crystal, case, functional, remark, C_Q(²H) [MHz], EFG tensor asymmetry
InGaZnO₄ in the amorphous state, "H atom (neighbours Zn at 1.75 Å (which has 4 O), In at 1.85 Å (4 O); nearest O at 2.37 and 2.67 Å) at interstitial H (charge -1; as H on metal; nearest metals Zn at 1.8 Å, In at 1.8 Å, In at 2.6 Å, In at 3.2 Å and Ga at 3.3 Å)", HSE06 on r²SCAN geometries, "such values missed their lab check, which had only other elements; a learned potential made the glass; usually not the lowest form at this charge; includes a lasting rearrangement of the glass", 0.049, 0.66